Simulation summary

Q: What does LDA give for antipolar Pbca-HfO2 with 6.25% of the host cations replaced by yttrium and 1.56% of the oxygen sites left vacant to compensate (in-plane cell vectors of the polar phase's (111) plane scaled by 0% biaxial strain, own orientation of lowest energy, one special quasi-random Hf30Y2O63 cell) (remark: not checked against measurements)?
A: The energy relative to the polar Pca21 film is -9.9 meV per formula unit.